Crystal; Space group; Theory; Elastic stiffness constant C11 [GPa]; Elastic stiffness constant C12 [GPa]; Elastic stiffness constant C13 [GPa]; Elastic stiffness constant C33 [GPa]; Elastic stiffness constant C44 [GPa]; Elastic stiffness constant C66 [GPa]
tetragonal LaMg₂GaGe; I4mm, #107; r²SCAN; 112; 37.6; 38.5; 103; 45.3; 48.5